DFT results

Ba(ClO4)2·3H2O (P63/m, hexagonal) / r2SCAN / bulk modulus 28 GPa